Computed values

hybrid DFT (HSE06) gives Ta4C3Si (Pmm2) (on the lattice of Mo4C3Si) a DOS within ~0.2 eV of EF of 0.496 states/eV per atom. rSCAN gives HfCu3 (Pm-3m) (on the lattice of VCu3) a DOS within ~0.2 eV of EF of 0.943 states/eV per atom and a mean Fermi speed of 3.444 10⁵ m/s. TM gives BaCo2Sb2 (I4/mmm) (on the lattice of BaRh2Sb2) a DOS within ~0.2 eV of EF of 0.719 states/eV per atom, a spin polarization near the Fermi level of 19.26 % and a largest atomic spin magnetic moment of 0.622 Bohr magnetons. HISS predicts that BaSrAgGe (R3m, no. 160) has a DOS within ~0.2 eV of EF of 0.543 states/eV per atom and a mean Fermi speed of 2.970 10⁵ m/s. DFT (LDA) predicts that Au3AgCu2 (P4/mmm) has a DOS within ~0.2 eV of EF of 0.295 states/eV per atom. DFT (LDA) predicts that VTa3CN3 (P3m1) (on the lattice of VW3CN3) has a DOS within ~0.2 eV of EF of 0.381 states/eV per atom. DFT (LDA) gives VTi2Se6 (R-3, no. 148) (on the lattice of SnTi2Se6) a DOS within ~0.2 eV of EF of 0.636 states/eV per atom, a spin polarization near the Fermi level of 76.20 % and a largest atomic spin magnetic moment of 1.177 Bohr magnetons. optB86b-vdW gives Mn2OsSi (Pmmm) (on the lattice of Mn2FeSi) a DOS within ~0.2 eV of EF of 0.785 states/eV per atom, a mean Fermi speed of 2.337 10⁵ m/s, a spin polarization near the Fermi level of 54.34 % and a largest atomic spin magnetic moment of 2.202 Bohr magnetons.